Computed values

According to r2SCAN, CdO (R3m) has a lattice parameter a of 3.618 Å, a c-axis lattice parameter of 25.87 Å, a crystallographic density Dx of 6.542 g/cm^3, an average nearest-neighbor distance of 2.193 Å, a shortest Cd nearest-neighbour distance of 2.192 Å and a d_max from Cd to its first coordination shell of 2.214 Å. Measurements on CdO (rock-salt, Fm-3m) find a density of 8.2 g/cm³.
At the HSE06 level, rock-salt PbSe (under an applied pressure of 6 GPa) shows a lattice parameter a of 5.978 Å, a crystallographic density Dx of 8.899 g/cm^3, an average nearest-neighbor distance of 2.989 Å, a shortest Pb nearest-neighbour distance of 2.989 Å, a d_max from Pb to its first coordination shell of 2.989 Å and a ΔV/V of -9.129 %. In the lab, PbSe (Fm-3m) at ambient pressure shows a density of 8.1 g/cm³ (300 K). In the lab, PbSe (cF8, Fm-3m) at ambient pressure shows a = 6.12 Å.
According to HSE06, Mg₅CdZn₂O₈ (magnesium cadmium zinc oxide) (P4/mmm) has a lattice parameter a of 3.060 Å, a c-axis lattice parameter of 17.21 Å, a crystallographic density Dx of 5.079 g/cm^3, an average nearest-neighbor distance of 2.085 Å, a shortest O nearest-neighbour distance of 2.054 Å and a d_max from O to its first coordination shell of 2.373 Å.
At the r2SCAN level, InSnSb (indium tin antimonide) (P6₃mc) (uniaxial strain ε = -1.2% along [0001]) shows a lattice parameter a of 4.326 Å, a c-axis lattice parameter of 11.04 Å, a crystallographic density Dx of 6.594 g/cm^3, an average nearest-neighbor distance of 3.045 Å, a shortest In nearest-neighbour distance of 3.123 Å and a d_max from In to its first coordination shell of 3.183 Å.
According to r2SCAN, intermetallic Mo₆IrPt (P4/mmm) has a lattice parameter a of 3.946 Å, a c-axis lattice parameter of 7.865 Å, a crystallographic density Dx of 13.05 g/cm^3 and an average nearest-neighbor distance of 2.778 Å.
According to r2SCAN+D3(BJ), C₂ClNO (P1̄) (remark: doubtful) has a lattice parameter a of 3.968 Å and a c-axis lattice parameter of 6.822 Å.
According to r2SCAN, ZrSiC₂ (P3m1) (-1.2% (0001) biaxial strain) has a lattice parameter a of 3.338 Å, a c-axis lattice parameter of 5.472 Å, a crystallographic density Dx of 4.508 g/cm^3, an average nearest-neighbor distance of 1.950 Å, a shortest Si nearest-neighbour distance of 1.855 Å and a d_max from Si to its first coordination shell of 1.996 Å.
At the r2SCAN level, BeZn3Se4 (Pm) (+0.8% biaxial strain in the (010) plane) shows a lattice parameter a of 6.483 Å, a b-axis lattice constant of 3.882 Å, a c-axis lattice parameter of 6.839 Å, a crystallographic density Dx of 5.027 g/cm^3, an average nearest-neighbor distance of 2.358 Å and a shortest Zn nearest-neighbour distance of 2.424 Å.